Simulation summary

substitutional S solute at the (221)[1-10] Σ9 symmetric tilt grain boundary of fcc Cu, one S atom per 0.39 nm² of boundary, pulled along its normal at 0 K with the lateral lattice held, 80-site bicrystal 5.1 Å across at its narrowest with boundaries 12 Å apart; r2SCAN meta-GGA (remark: not checked against measurements); change in the ideal tensile strength from the clean boundary's: -22.3 %